We ran r²SCAN+rVV10 on HfCl4 adsorbed on SiO2(101) in the α-cristobalite phase functionalized with Si-H groups at 4.9 nm⁻² (1.63 nm² cell) (remark: not checked against measurements) and found that its molecular adsorption energy (negative if bound) is -0.38 eV.

We ran r²SCAN+rVV10 on one NH3 molecule in amorphous SiOCN with 11 at.% H (Si40O40N18C10H14 model) (at one cell's bottleneck, in a ring of 10 Si, 3 N and 7 O atoms, centred 2.12 Å from the nearest atom of the undisturbed glass, closest contact H to H 1.96 Å) (remark: not checked against measurements; the glass is a bond-switching model) and found that its barrier to permeation (highest point of the easiest path through the glass, relative to the free gas) is -0.27 eV, its barrier to diffusion (highest point of the easiest path through the glass, relative to the lowest site) is 0.38 eV and its zero-point correction to the barrier to permeation is 0.10 eV.

We ran DFT (PBEsol) on wurtzite ZnO with Mg on 50% of the cation sites, with the dopants filling adjacent basal planes in turn (stress-free, Zn24Mg24O48 cell) (remark: not checked against measurements) and found that its static permittivity perpendicular to c (at fixed strain) is 7.60 and its static permittivity along c (at fixed strain) is 8.24.

When a near-interface oxygen vacancy at SiO2/4H-SiC(1-100) (4.6 Å into the amorphous SiO2 from interface 2, at a site bonded to 2 Si) is calculated with DFT (r2SCAN) (remark: one site in one model; shallow levels aren't counted), the stable charge with the Fermi level at the VBM of 4H-SiC is 2 e and the stable charge with the Fermi level at the CBM of 4H-SiC is 0.00 e.

We ran harmonic transition-state theory on rev-vdW-DF2 on cleavage of Al(CH3)F2* into AlF2* and CH3* on γ-TiAl(110) terminated by Al (remark: this method missed its lab check on barriers; only an estimate, as no saddle converged) and found that its log10 of the forward rate constant in s⁻¹ (200 °C) is 4.6, its log10 of the forward rate constant in s⁻¹ (300 °C) is 6.1, its log10 of the forward rate constant in s⁻¹ (400 °C) is 7.1, its log10 of the backward rate constant in s⁻¹ (300 °C, per site at unit coverages) is 10.3 and its log10 of the reaction probability per collision from the gas (300 °C) is 0.0.

When Fe on Ga's site in InGaZnO4 [P2/m] (Ga and Zn ordered in rows, charge 0, spin 5/2, about Cs symmetry, nucleus: O with 1 Ga at 1.87 Å, 2 Zn at 1.98 Å and 1 Fe at 2.17 Å, 2.17 Å from the atom with the most spin) is calculated with r²SCAN on HSE06 geometries, the net spin on the atom (in its Voronoi cell) is 0.072 electrons.

We ran harmonic transition-state theory on r²SCAN+rVV10//rev-vdW-DF2 on the reaction cyclo[CH(CH3)CH2CH2CH2CH2]* → cyclo[C(CH3)CH2CH2CH2CH2]* + H* on Rh(211) (remark: the same calculation in rev-vdW-DF2 missed its lab check on barriers; the slab's lower magnetic state isn't used) and found that its log10 of the forward rate constant in s⁻¹ (200 °C) is 10.4, its log10 of the forward rate constant in s⁻¹ (300 °C) is 10.7, its log10 of the forward rate constant in s⁻¹ (400 °C) is 11.0, its log10 of the backward rate constant in s⁻¹ (300 °C, per site at unit coverages) is 6.0 and its log10 of the reaction probability per collision from the gas (300 °C) is 0.0.

When C [Fd-3m] (in shear on (110) along [1-10], other stresses relaxed) is calculated with DFT (r2SCAN), the volume change (at 40.2% shear strain) is 2.9 %, the volume change (at 42% shear strain) is 3.5 % and the volume change (at 45.5% shear strain) is 5.3 %.

We ran BEEF-vdW + harmonic transition-state theory on rescaled rev-vdW-DF2 geometries and vibrations on outward diffusion of N at the Mo(110) surface (the most weakly bound atom of an adsorbed layer of 10.7 N atoms/nm² (6 per cell), with the others left on the surface, from its most stable site 2.15 to 4.3 Å deep to that up to 2.15 Å deep) (remark: not checked against measurements; a whole plane shifted sideways, so it may depend on the slab's size) and found that its log10 of the rate constant in s⁻¹ (200 °C) is 3.0, its log10 of the rate constant in s⁻¹ (300 °C) is 4.8 and its log10 of the rate constant in s⁻¹ (400 °C) is 6.0.

We ran hybrid DFT (HSE06) on a Si dangling bond (backed by three Si, a centre of the Pb family) near the interface of SiO2 on Si(110) (model 2) (2.2 Å into the Si from interface 2) (remark: one site in one model; this method failed its lab check) and found that its transition level above valence band of amorphous SiO2 (0/-1) is 4.54 eV and its transition level below conduction band of amorphous SiO2 (0/-1) is 2.93 eV.

We ran rev-vdW-DF2 on the band of the bend of OH bonded to three Zn (the higher in wavenumber of 2 such; 4 modes per cell) on hydroxylated wurtzite ZnO(10-10), with 3.0 terminal OH, 3.0 bridging OH and 3.0 H2O per nm² (1.3 nm² cell) (remark: not checked against measurements) and found that its infrared intensity (per cell, field normal to the surface) is 5.6 km/mol.

When the aqueous conversion of [Sn(C2O4)(H2O)2] (distorted seesaw, singlet, ligand bound by 2 carboxyl O) to [Sn(C2O4)(H2O)] (trigonal pyramidal, singlet, ligand bound by 2 carboxyl O) (balanced by liquid water; ligand, in any protonation state: oxalate) is calculated with r²SCAN-D4/SMD//B3LYP-D4 with no outer waters (remark: not checked against measurements), the standard Gibbs energy change at 25 °C is 6.0 kJ/mol.

When extra H atom at an interstitial site near the amorphous SiO2/amorphous InGaZnO4 interface (1.9 Å into the amorphous InGaZnO4 from interface 2, bonded to 1 O at charge +1, bonded to 1 Zn at charge -1) is calculated with DFT (r2SCAN) (remark: one site in one model; the H stays a proton, with its electrons on the stack's own atoms; the same calculation in HSE06 missed its lab check), the effective correlation energy U (charge 0) is -1.28 eV.

When a P substitutional on O in ordered Hf0.5Zr0.5O2 [P2_1] (an ordered alloy, on the 2a site with 2 Zr + 1 Hf + 1 O neighbours at a mean 2.21 Å) is calculated with DD-RSH-CAM (remark: an unsure finite-size correction; this method missed its lab check), the transition level above valence band (+5/+3) is 3.43 eV and the transition level below conduction band (+5/+3) is 3.31 eV.

When the reaction CH3NCH2* → CH3NCH* + H* on Co(0001) is calculated with harmonic transition-state theory on r²SCAN+rVV10//rev-vdW-DF2 (remark: the same calculation in rev-vdW-DF2 missed its lab check on barriers), the log10 of the forward rate constant in s⁻¹ (200 °C) is 11.4, the log10 of the forward rate constant in s⁻¹ (300 °C) is 11.7, the log10 of the forward rate constant in s⁻¹ (400 °C) is 12.0, the log10 of the backward rate constant in s⁻¹ (300 °C, per site at unit coverages) is 8.1 and the log10 of the reaction probability per collision from the gas (300 °C) is 0.0.

We ran RPBE//r²SCAN+rVV10 on the reaction SiMe3(OMe) → C4H11OSi* + H* (by C-H scission; SiMe3(OMe) = methoxytrimethylsilane) on clean Cu(111) (0.88 nm² cell) (remark: not checked against measurements) and found that its reaction energy (from the separated reactants to the adsorbed products) is 1.60 eV.

When an O vacancy near the interface of amorphous Al2O3 on amorphous InGa3Zn2O8 (2.0 Å into the amorphous Al2O3 from interface 1, total charge +1, reaction: H in the O vacancy → the vacancy + H on a nearby anion) is calculated with HISS + transition-state theory with a kT/h prefactor (remark: one path at one site in one model; the products have a lower arrangement; not checked against measurements), the log10 of the zero-point-corrected reverse rate per second (at 125 °C) is 1.8 and the log10 of the zero-point-corrected reverse rate per second (at 400 °C) is 6.5.

We ran r²SCAN ΔSCF on r²SCAN+rVV10 geometries on a C atom (in C6H5S; bonded to H and 2 C, and to Ru of the surface; C-C 1.43 to 1.44 Å, C-surface Ru 2.55 Å; one of 2 alike) of reacted PhSH (split into C6H5S (on Ru) and H (on Ru)) on clean Ru(0001) (coverage 0.99 per nm²) (remark: not checked against measurements; other products may be lower) and found that its core-level C 1s binding-energy shift (relative to C bonded to H and 2 C in gaseous PhSH, 1.39 and 1.39 Å from its heavy neighbours, after adding the adsorbate-free surface's work function) is -0.54 eV, its initial-state part of the C 1s shift (relative to C bonded to H and 2 C in gaseous PhSH, 1.39 and 1.39 Å from its heavy neighbours, after adding the adsorbate-free surface's work function) is 2.30 eV and its final-state (screening) part of the C 1s shift (relative to C bonded to H and 2 C in gaseous PhSH, 1.39 and 1.39 Å from its heavy neighbours, after adding the adsorbate-free surface's work function) is -2.84 eV.

When gaseous Mn(MeCp)(CO) (name: carbonyl(methylcyclopentadienyl)manganese) is calculated with ωB97X-D3(BJ), the zero-point energy is 3.246 eV.

We ran r²SCAN+rVV10 on the band of the symmetric Mo-O stretch of O bonded to Mo (one mode per cell) at the reacting site after the step O-H* + MoO2Cl2 → O-MoO2Cl* + HCl on hydroxylated MgO(111), with 13.1 bridging OH per nm² (0.9 nm² cell) (remark: not checked against measurements; the product may have lower forms) and found that its infrared intensity (per cell, field normal to the surface) is 20 km/mol.

When gaseous Cu(acac)(PF3) (name: (acetylacetonato)(trifluorophosphine)copper) is calculated with PBE0-D3(BJ)//ωB97X-D3(BJ) (remark: not checked against measurements), the vertical ionization energy is 8.29 eV, the adiabatic ionization energy is 7.88 eV, the adiabatic electron affinity is 0.38 eV and the anion vertical detachment energy is 3.05 eV.

When perovskite SrHfO3 with 1 Sc_Hf and 1 Nb_Hf substitutions in 8 formula units (lowest arrangement found, stress-free, space group P-1, pseudocubic axes a ≤ b ≤ c, single domain at 0 K and fixed strain) is calculated with r²SCAN+rVV10 with PBEsol's Born charges and ε∞ (remark: this method missed its lab check), the lowest principal static permittivity is 29.9, the middle principal static permittivity is 31.4 and the highest principal static permittivity is 36.9.

We ran ωB97M-V/SMD//B3LYP-D4 on the aqueous reaction with reactants S(O)2(OH)(OOH) and SiH2(GeH3)2 and products H2SO4 and SiH2(GeH3)(OGeH3) (undissociated molecules at 1 mol/L in pure water, no explicit solvent) (remark: checked against only a few measurements) and found that its Gibbs energy of reaction at 25 °C is -440.4 kJ/mol and its electronic energy of reaction is -443.3 kJ/mol.

We ran LAK with a full core hole on r²SCAN geometries on an O atom (neighbours Ga at 2.05 Å (which has 5 O), Zn at 2.05 Å (4 O), In at 2.11 Å (5 O), In at 2.12 Å (5 O)) in amorphous multicomponent oxide with In, Ga and Zn cations in a mole ratio of 3:1:1 (defect-free, quenched sample 3, 1 eV broadening, energy scale calibrated to ZnO's measured peak) (remark: not checked against measurements; a learned potential made the glass) and found that its peak cross-section of the O K-edge absorption (1st of 3 peaks) is 0.91 Mb, its peak cross-section of the O K-edge absorption (2nd of 3 peaks) is 0.89 Mb and its peak cross-section of the O K-edge absorption (3rd of 3 peaks) is 0.31 Mb.